Simulation summary

1. Ge1 Ni1 Pt1 Si1 [Pmn2_1], +2.4% biaxial strain in the (001) plane: GGA-PBEsol largest Ni–ligand distance in the first coordination shell 3.105 Å, out-of-plane strain normal to (001) -2.526 %
2. ordered Mo0.5W0.5O3 [Amm2], +0.8% biaxial strain in the (001) plane: GGA-PBEsol (remark: doubtful) hole effective mass (harmonic mean over directions) 1.622 m₀
3. In1 Sb1 Se2 Te1, isolated sheet: HSE06 hybrid DFT calculated Eg (direct) 1.608 eV
4. H1 Li1 S1 [Ama2], +4.5% shear strain between [001] and [010]: PBE+D3 E_strained − E_unstrained 2.578 meV atom⁻¹, shear stress σs 1.195 GPa
5. GaAlAs2 [P3m1], P3m1 order with 50% unlike pairs: SevenNet-l3i5 (machine-learned potential) volume per atom 24 A^3/atom
6. Ga1 In2 O6 Sc1 [R3], -3.6% biaxial strain in the (0001) plane: SevenNet-l3i5 (machine-learned potential) E_strained − E_unstrained 32.79 meV atom⁻¹, average in-plane normal stress (+ tensile, − compressive) -12.33 GPa
7. monoclinic NaOH [P2_1/m], +3% uniaxial strain along [010], other dimensions held: GW (G0W0 from PBE) calculated band gap 5.8 eV
8. Cu3Au-type MnZn3, spins alternating (111) planes: RPBE calculated band gap 0.0 eV
9. O6 Pb2 Ti1 Zr1 [P4/mmm]: SevenNet-l3i5 (machine-learned potential) (remark: without LO-TO splitting) highest optical phonon frequency at Γ 720 cm⁻¹
10. Pd1 Pt4 [R-3m], -0.8% biaxial strain in the (0001) plane: PET-MAD-S 1.6 (machine-learned potential) E_strained − E_unstrained 1.427 meV atom⁻¹, average in-plane normal stress (+ tensile, − compressive) -1.952 GPa
11. ordered Zr0.25Hf0.75S2, isolated sheet, on the lattice of ZrPb3S8: HSE06 hybrid DFT EA 4.8 eV
12. ordered Hf0.5Ti0.5C [R-3m]: GGA-PBE DOS near EF (about ±0.2 eV) 0.150 states/eV per atom, Fermi velocity averaged over the Fermi surface 5.821 10⁵ m/s
13. ordered Sc0.5Al0.5N [P3m1], at 15 GPa: GGA-PBE me* 0.51 m₀
14. C3 Nb1 Ta2 V1 [R3m], at 10 GPa: GGA-PBEsol DOS near EF (about ±0.2 eV) 0.426 states/eV per atom
15. zinc-blende FeO: GGA-PBEsol (remark: not the ground state) net magnetization 2.0 μB/atom
16. Co1 Mn1 Ni2 [Pmmm], -4.5% uniaxial strain along [001], other dimensions held: WC calculated band gap 0.0 eV
17. 4H-SiC [P6_3mc]: GW (G0W0 from PBE) calculated band gap 3.1 eV; vs experimental value: band gap 3.3 eV (4H)
18. Sc5Al2P7 [C2/m]: GGA-PBEsol DOS near EF (about ±0.4 eV) 0.170 states/eV per atom
19. Al3 B1 N4 [P-43m], +1.2% biaxial strain in the (001) plane: r2SCAN meta-GGA volume per atom 9 A^3/atom
20. Cu2PdSn [P21/m], -0.5% biaxial strain in the (001) plane: GGA-PBEsol volume per atom 14 A^3/atom
21. β-GaS, +0.8% biaxial strain in the (0001) plane: PBE+D3(BJ) E_strained − E_unstrained 0.979 meV atom⁻¹, average in-plane normal stress (+ tensile, − compressive) 1.046 GPa
22. ordered Si2.5Sn0.5C2 [R3m], at 20 GPa: DFT-LDA DOS near EF (about ±0.2 eV) 0.261 states/eV per atom
23. Cd1 Mg2 S4 Zn1 [P4mm]: r2SCAN meta-GGA hole effective mass (harmonic mean over directions) 0.459 m₀
24. GaGe2SbS5, sheet: r2SCAN meta-GGA mean NN distance 2.595 Å, distance between the outermost atomic planes 12.31 Å, cell parameter a 3.755 Å, avg. NN distance at the Ga site (6 neighbors) 2.576 Å